Q: What does r2SCAN ΔSCF on r2SCAN+rVV10 geometries give for a Zn atom (bonded to 2 C) of gaseous diethylzinc (ZnEt2) (free molecule) (remark: its lab check passed, but lacked some of these elements; its calibration, in a metal, may not carry over)?
A: The Zn 2p3/2 ionization potential (IP, relative to vacuum, aligned to one experimental line) is 1028.42 eV.

Q: What does LAK on r2SCAN geometries give for an O atom (bonded to 3 Ga; 2.78 Å from the defect) at interstitial H (charge -1; as H on metal; nearest metals Ga at 1.6 Å, Ga at 1.9 Å, Ga at 2.6 Å, Zn at 2.7 Å and Zn at 3.2 Å) in Ga-Zn-O in the amorphous phase (Ga:Zn at. ratio 2:1) (remark: such values missed their lab check; a learned potential made the glass; usually not the lowest form at this charge)?
A: The ¹⁷O C_Q is 5.60 MHz.

Task: estimate the B2GP-PLYP-D3(BJ)//ωB97X-D3(BJ) result for the gas-phase dissociative ionization e⁻ + HfH(iPr)3 → HfH(iPr)2⁺ (rearranged) + iPr + 2 e⁻ (remark: not checked against measurements).
Answer: Eth (thermochemical, 0 K) 8.54 eV

Task: estimate the HSE06 on r2SCAN geometries result for an O atom (bonded to 1 In, 1 Ga and 2 Zn at 1.97 to 2.12 Å) in am-InGaZnO₄ (non-defective cell, melt-quench realization 7) (remark: such values missed their lab check; a learned potential made the glass).
Answer: ¹⁷O C_Q 3.22 MHz

Q: What does r2SCAN + Landauer transport give for P substituting for Ni at the Σ9 (221)[1-10] symmetric tilt grain boundary in CsCl-type NiAl (1.35 solute atoms per nm²) (remark: this method missed its lab check on pure metals' clean boundaries; a lower structure may exist; may not be converged)?
A: The excess specific resistance relative to the clean boundary is -0.030 fΩ m², the areal resistance is 1.09 fΩ m², the mean electron reflection probability is 53.5 % and the G/A (Landauer) is 0.4929 ×10¹⁵ S/m².

Q: What does LAK on r2SCAN geometries give for R3m InGaZnO₄ with 25% of the Zn atoms replaced by Mg (3.1×10²¹ cm⁻³) (crystalline, Ga and Zn in distinct layers, ordered neutral dopants, lattice constants fixed at pristine r2SCAN values, SOC neglected) (remark: not checked against measurements)?
A: The change in VBM energy due to doping, with the host atom cores as reference is -0.178 eV, the spectral weight retained by the valence band edge is 84 %, the Mg-projected weight of the valence-band edge is 0.4 %, the doping-induced conduction band edge shift (aligned at the host cores) is 0.079 eV, the fraction of spectral weight preserved at the conduction band edge is 99 % and the proportion of the CBM wavefunction residing on Mg is 0.9 %.

Task: estimate the r2SCAN+rVV10 result for O2 on P's site in free-standing monolayer phosphorene (remark: not checked against measurements).
Answer: formation energy when neutral (from O2 gas and black P) -3.71 eV and formation energy when neutral (with P from the monolayer itself and the rest from the elements) -3.61 eV

Q: What does RPBE on r2SCAN+rVV10 geometries give for the Ru/o-Hf₀.₅Zr₀.₅O₂/Ru stack in short circuit ((111)-oriented Pca2_1 film, (0001)-oriented metal) (6 cation planes thick, ordered alloy, hcp Ru strained to fit the film, abrupt single-domain model, polarization counted from cubic fluorite, with 1/2 O removed and 1/2 N added for each outermost cation at its top interface, polarized toward the top interface) (remark: the same calculation in HSE06 missed its lab check)?
A: The electron Schottky barrier height with polarization pointing away from the interface is 1.59 eV, the n-type Schottky barrier with polarisation pointing towards the interface is 1.46 eV, the hole SBH at the interface on the tail side of the polarization vector is 2.54 eV and the hole barrier Φh at the interface with positive bound polarization charge is 2.68 eV.

Q: What does LAK + defect scattering theory give for interstitial Zr in Al3Zr in Pm-3m (remark: not checked against measurements)?
A: The residual resistivity increase per at.% of defects, dilute limit is 15.6 μΩ cm per at.%.

Task: estimate the r2SCAN result for the O–O complex (Oᵢ–Oᵢ) in α-alumina (lowest-energy configuration for each charge state) (remark: not checked against measurements).
Answer: ε(2+/+) − Ev 0.31 eV, pressure dependence of the (+2/+1) level above EV, d(ET − EV)/dP -18 meV/GPa and pressure coefficient of the energy separation from the (+2/+1) level up to the CBM 67 meV/GPa

Q: What does r2SCAN on r2SCAN+rVV10 geometries give for a surface Ru atom (bonded to H and 9 Ru, and to B of the adsorbate; 1.2 Å below the adsorbate-free surface's top heavy atom) beside intact adsorbed BH3 on 0.25 ML O(hcp)/Ru(0001)-(2×2) (coverage 0.99 × 10¹⁴ cm⁻²) (remark: at best metastable, as a reacted form is lower)?
A: The Bader effective charge of ruthenium in the ground state is 0.07 e and the QTAIM charge of Ru in the presence of the core hole, including the hole's charge is -0.25 e.

Task: estimate the r2SCAN result for fluorine incorporated in place of oxygen in an amorphous In-Zn-O network (In-to-Zn ratio of 1 to 1) (site: O, original neighbors: Zn 1.92 Å, Zn 1.96 Å, Zn 2.04 Å, In 2.21 Å, Fermi level: CBM, reference states: ½F₂ and ½O₂) (remark: a learned potential made the glass; not checked against measurements; one site in one model; includes a lasting rearrangement of the glass).
Answer: defect formation energy, q = +1 -1.78 eV

Q: What does transition-state theory on r2SCAN+rVV10 (no better than guessing on published processes) give for the initial uptake of bis(cyclopentadienyl)ruthenium with no inhibitor on TiN(111) bearing a full monolayer of O on the next N sites, one third of them capped with H, vs. amorphous SiO₂ at 4.1 OH/nm² (precursor pressure of 10 Pa) (remark: this method missed its lab check on sticking probabilities; first steps on ideal surfaces, not a film's selectivity; one patch of a glass that a learned potential made; the slab has a lower form; this approach missed its lab check on selectivity; uptake on oxidised TiN may be too low)?
A: The log10 of the uptake rate on oxidised TiN over that on SiO₂ at 150 °C is -3.5, the log10 of the uptake rate on oxidised TiN over that on SiO₂ at 250 °C is -3.6 and the log10 of the uptake rate on oxidised TiN over that on SiO₂ at 350 °C is -3.7.

Task: estimate the HSE06 result for the O–vacancy complex (Oᵢ–v_Si) in silicon (charge state -1, total spin 1/2, approximate point group C2v).
Answer: sum of O atomic spin populations 0.03 electrons and sum of Si atomic spin populations 0.97 electrons

Q: What does HSE06 (partly with r2SCAN force constants) + T-matrix and Boltzmann transport give for a P-for-Mg substitution (P_Mg) in magnesium oxide (1×10²⁰ cm⁻³ of defects in the +1 charge state, neglecting phonon-carrier scattering) (remark: the same calculation in r2SCAN missed its lab check on dopants that give free carriers; the defect's scattering is probably a little low)?
A: The average rate of phonon scattering by defects at 2 THz is 0.92 ns⁻¹, the average rate of phonon scattering by defects at 3 THz is 4.8 ns⁻¹, the average rate of phonon scattering by defects at 4 THz is 15 ns⁻¹, the average rate of phonon scattering by defects at 6 THz is 140 ns⁻¹, the average rate of phonon scattering by defects at 8 THz is 150 ns⁻¹ and the average rate of phonon scattering by defects at 12 THz is 190 ns⁻¹.

Q: What does ωB97M-V//ωB97X-D3(BJ) give for gaseous Zn(CF3) (name: (trifluoromethyl)zinc)?
A: The contribution of zinc 4s atomic orbitals to the molecular orbital holding the excess electron in the relaxed anion is 57 %, the contribution of carbon 2s atomic orbitals to the molecular orbital holding the excess electron in the relaxed anion is 14 %, the contribution of carbon 2p atomic orbitals to the molecular orbital holding the excess electron in the relaxed anion is 9 %, the contribution of fluorine 2p atomic orbitals to the molecular orbital holding the excess electron in the relaxed anion is 6 %, the fraction of the excess-electron orbital not spanned by the occupied free-atom shells at the anion equilibrium geometry is 13 % and the root-mean-square orbital radius r_rms of the excess electron (relaxed anion) is 2.1 Å.